Computed values

InGaZnO4 [P2/m], W on In's site, Ga and Zn ordered in rows, charge +2, spin 1/2, on the In site with 6 O at a mean 2.19 Å, about Ci symmetry, nucleus: Ga with 5 O at 1.86 to 2.11 Å, 3.64 Å from the atom with the most spin, mean of 2 alike
functional: PBEsol on HSE06 geometries
remark: sensitive to the k-mesh; the isotropic part lacks core polarization
A_iso(⁶⁹Ga): 23.0 MHz
⁶⁹Ga anisotropic hyperfine parameter b (A∥ = a + 2b): 1.35 MHz

GaN(10-10), with one NH2 on each top Ga and one H on each top N, after replacing 1.0 NH2 per nm² by Br, 0.99 nm² cell
functional: r2SCAN+rVV10
avg. Bader partial charge prior to modification, surface Ga binding 1 added Br: 1.69 e
mean net atomic charge (Bader) after modification, surface Ga with 1 added Br neighbours: 1.62 e
mean d(Ga–N) of intact back bonds, pre-modification, surface Ga receiving 1 added Br: 1.955 Å
⟨d(Ga–N)⟩ of the intact back bonds after modification for surface Ga bonded to 1 of the added Br atoms: 1.929 Å

individual cobalt atom adsorbed on the (111) surface of gold under an equibiaxial compressive strain of 3%
functional: RPBE
remark: not checked against measurements
activation energy for adatom hopping along the easiest direction: 0.007 eV

amorphous InZnO_x (In/Zn = 1/3), O atom (bonded to 2 In and 2 Zn; 2.59 Å from the defect) at an O vacancy holding one H (charge +1; as H on metal; the missing O was bonded to 3 In and 1 Zn; nearest metals In at 2.0 Å, In at 2.3 Å, Zn at 2.6 Å, In at 2.7 Å and In at 3.6 Å)
functional: r2SCAN
remark: not checked against measurements; a learned potential made the glass; without the cell's charged background, about 0.2 eV higher per unit of positive charge; with the core hole its sign may differ
initial-state ΔBE(O 1s) vs. the O mean in the defect-free film: -0.12 eV
initial-state oxygen 1s core-electron binding energy minus that of the same atom without the defect: 0.16 eV

baddeleyite (zirconium dioxide), fluorine-strontium pair (F_O–Sr_Zr), charge 0, spin 1/2, on the O site with 3 Zr at a mean 2.09 Å, about C1 symmetry, nucleus: O with 2 Zr at 2.05 to 2.12 Å, 1 O at 2.09 Å and 1 Sr at 2.38 Å, with the most spin
functional: DD-PBE0 on HSE06 geometries
remark: this charge is never the stable one
¹⁷O isotropic hyperfine coupling constant: -51.1 MHz
anisotropic ¹⁷O hyperfine coupling constant b (A∥ = a + 2b): -88.7 MHz
oxygen-17 quadrupole coupling constant (QCC): -8.92 MHz
atomic spin population (Voronoi partitioning): 0.548 electrons

AlN (aluminum nitride), beryllium-scandium pair (Be_Al–Sc_Al), charge 0, spin 1/2, about C1 symmetry, nucleus: Sc with 4 N at 2.04 to 2.08 Å, part of the defect, 3.78 Å from the atom with the most spin
functional: HSE06
atomic spin population (Voronoi partitioning): -0.001 electrons
d-orbital spin population in the atom's PAW sphere: -0.001 electrons

otherwise H-covered Ge(110), band of the umbrella of CH3 bonded to Si (one mode per cell) at the reacting site after the step SiH3CH3(g) → SiH2CH3* + H* (at two bonded surface atoms (bare Ge and bare Ge)), 1.4 nm² cell
functional: r2SCAN+rVV10
remark: not checked against measurements; the product may have lower forms
absolute IR intensity A per cell (E-field perpendicular to the surface): 3.5 km/mol

amorphous phase of In-Ga-Zn-O with 5:1:6 cation stoichiometry, O atom (bonded to 2 In and 2 Zn at 1.96 to 2.19 Å), defect-free, melt-quenched sample 5
functional: LAK on r2SCAN geometries
remark: such values missed their lab check; a learned potential made the glass
oxygen-17 quadrupolar coupling C_Q: -1.31 MHz

amorphous Ta2O5 with a surface OH density of 4.7 nm⁻², etch step *Ta + *OH + HF(g) + NH3(g) → *Ta-F + H2O(g) + NH3(g) (HF turning OH into H2O, with NH3 as the proton's relay), at a site with one Ta that starts bonded to O at 1.88, O at 1.89, O at 1.90, O at 1.91 and O at 2.05 Å, 1.27 nm² cell
functional: RPBE//r2SCAN+rVV10
remark: not checked against measurements; a higher saddle may lie on the way; one patch of a glass that a learned potential made; the saddle covers only a later part of the step; the surface is metastable, as it has a lower form
reaction barrier relative to the initial structure of the pathway: -0.03 eV
ΔE‡ measured from the separated reactants: -1.09 eV

single F atom on freestanding graphene with one C monovacancy
functional: RPBE-D3(0) on r2SCAN+rVV10 geometries
remark: barely checked against measurements
energy relative to an adatom on the pristine sheet, at its deepest site: -3.08 eV

aqueous cleavage of the Ge-O bond of Ge(GeH3)2(OH)-OGeH3 (a cluster model of germanium's native oxide) by F⁻, associative pathway, 3 additional explicit waters, etchant concentration 1 mol/L
functional: r2SCAN-D4/SMD//B3LYP-D4
remark: this method missed its lab check
maximum Gibbs energy rise from the reactants or any minimum to a later transition state at 25 °C: 65.3 kJ mol⁻¹
log10 k (Eyring, per bond, k in s⁻¹, 25 °C, 1 M etchant): 1.4

bixbyite In2O3 [Ia-3], Al on In's site, charge 0, S6 symmetry, local vibrational mode: the only one, in a phonon gap
functional: PBEsol at r2SCAN's lattice
remark: its lab check passed, but had no case like this
harmonic wavenumber: 275 cm-1

an intermediate of the gas-phase ligand exchange Ir(cod)Cp + AlH3 → IrH(cod) + AlH2Cp, singlet, with both the old and the new bonds; cod: 1,5-cyclooctadiene
functional: PW6B95-D3(BJ)//ωB97X-D3(BJ)
remark: not checked against measurements
enthalpy relative to the separated reactants at 298 K: -63.5 kJ mol⁻¹

dissociation of adsorbed H2O2 to adsorbed OOH and H on Rh(111) with 1.9 preadsorbed acetylacetonate ligands per nm², 1.57 nm² cell, acac: acetylacetonate
functional: rev-vdW-DF2
remark: this method missed its lab check on clean surfaces' barriers; any barrier to entering the layer is left out; only an estimate, as no saddle converged; a reactant or product has no intact minimum; further bonds break past the saddle
energy of the activated complex relative to the reactant in the gas phase: -0.30 eV

amorphous HfO2 with a surface OH density of 6.7 nm⁻², reaction O-TiCl3* + H2O → O-TiCl2(OH)* + HCl (co-reactant's ligand exchange; following O-H* + TiCl4 → O-TiCl3* + HCl; the grafted Ti is bonded to one O and one OH of the surface), in-plane supercell area of 1.19 nm²
functional: r2SCAN+rVV10
remark: one patch of a glass that a learned potential made
vacuum-referenced highest occupied level of the unreacted slab: -6.92 eV
E_LUMO − E_vac of the slab before reaction: -4.19 eV
vacuum-referenced highest occupied level of the reacted slab once any volatile product has desorbed: -6.75 eV
slab LUMO energy relative to vacuum after the reaction step (any gaseous product removed): -3.99 eV

amorphous Si3N4 slab bearing 4.3 NH2 and 4.3 NH per square nanometer of surface, etch step (*N)SiF3 + HF(g) → *NH + SiF4(g) (HF breaking the last Si-N back bond; once the site has reacted with 2 HF), Si center with bond distances of 1.58, 1.58 and 1.58 Å to F and 1.67 Å to N before reaction, 1.67 Å bond cleaved, 1.16 nm² simulation cell
functional: r2SCAN+rVV10
remark: not checked against measurements; one patch of a glass that a learned potential made; one site of one small amorphous model; the surface is metastable, as it has a lower form
energy change on adsorption of the intact reactant (negative if bound): -0.85 eV

the gas-phase dissociative electron attachment e⁻ + GaH2(hmds) → GaH(hmds) + H⁻, hmds: bis(trimethylsilyl)amido
functional: ωB97M-V//ωB97X-D3(BJ)
remark: not checked against measurements
thermodynamic energy threshold E_thr at 0 K: 2.62 eV

bare Ir(111) substrate, ordered monolayer of the alkyne C6H10 (R-C≡CH → RCC* + ½ H2, R = butyl)
functional: optB88-vdW on rev-vdW-DF2 geometries
remark: not checked against measurements; a thicker slab probably binds a little more strongly; a small difference, which magnifies errors
ΔE_rxn per additional molecule for a coverage change from 3.93 to 4.49 nm⁻² (exothermic if negative): -1.0 eV
ΔE_rxn per additional molecule for a coverage change from 4.49 to 5.24 nm⁻² (exothermic if negative): -1.1 eV

HfO2/SiO2/(110) Si heterostructure, Hf atom (bonded to 6 O at 2.01 to 2.21 Å; 4.0 Å from the defect's centre; 1.9 Å into the amorphous HfO2 from the SiO2/HfO2 interface nearest the channel's upper face) at an O vacancy (charge 0; 3.5 Å into the amorphous HfO2 from the SiO2/HfO2 interface nearest the channel's upper face) in a stack
functional: HSE06
remark: one small model of the interface
IAO-derived net atomic charge q(Hf) in the ground state: 1.61 e

rutile GeO2 [P42/mnm], vacancy of O next to a vacancy of O, charge +1, spin 1/2, about C2h symmetry, nucleus: O with 3 Ge at 1.88 to 1.93 Å, 1.93 Å from the atom with the most spin, mean of 2 alike
functional: HSE06
¹⁷O isotropic hyperfine coupling constant: -3.38 MHz
anisotropic ¹⁷O hyperfine coupling constant b (A∥ = a + 2b): -0.72 MHz
oxygen-17 quadrupole coupling constant (QCC): 8.42 MHz
asymmetry parameter η: 0.04
atomic spin population (Voronoi partitioning): 0.002 electrons
p-orbital spin population in the atom's PAW sphere: 0.002 electrons

elementary step ZnCl2* + * → ZnCl* + Cl* on W(110)
functional: harmonic transition-state theory on RPBE//rev-vdW-DF2
remark: no saddle was found on the path
log10 γ at 300 °C, γ = reaction probability per gas-surface collision: 0.0

MgO (magnesia), gallium-nitrogen pair (Ga_Mg–N_O), charge -1, spin 1/2, about C4v symmetry, nucleus: O with 5 Mg at 1.97 to 2.08 Å, 2.49 Å from the atom with the most spin
functional: HSE06
remark: this charge is never the stable one
¹⁷O isotropic hyperfine coupling constant: -156 MHz
anisotropic ¹⁷O hyperfine coupling constant b (A∥ = a + 2b): -14.1 MHz
oxygen-17 quadrupole coupling constant (QCC): 0.71 MHz
asymmetry parameter η: 0.00
atomic spin population (Voronoi partitioning): 0.109 electrons
integrated s spin density inside the atomic PAW sphere: 0.017 electrons

amorphous InGaO_x (In/Ga = 3/1), O atom (neighbours In at 2.13 Å (which has 6 O), In at 2.21 Å (6 O), In at 2.31 Å (6 O), In at 2.64 Å (7 O)), pristine, quenched model 8, 1 eV broadening, energies calibrated against the measured ZnO peak
functional: r2SCAN with half a core hole
remark: such values missed their lab check; a learned potential made the glass
oxygen K-edge XAS onset (0.25 Mb cross-section threshold): 531.22 eV
normalized first moment of the O K-edge XAS spectrum over 528–548 eV: 537.90 eV
energy position of peak 1 of 2 in the O K-edge X-ray absorption near-edge structure: 533.0 eV
O K-edge absorption peak energy (2nd of 2 peaks): 537.0 eV

4H-silicon carbide, pair made of vanadium substituting for silicon and a hydrogen interstitial defect, k configuration on the Si sublattice, M(q = -1) = 1 μ_B, M(q = -2) = 2 μ_B
functional: HISS
remark: such barriers missed their lab check, and real ones can be far lower
classical electron capture barrier at charge -1 from the configuration coordinate diagram: 0.33 eV
activation barrier for capture of an electron at charge -1, Marcus model: 0.32 eV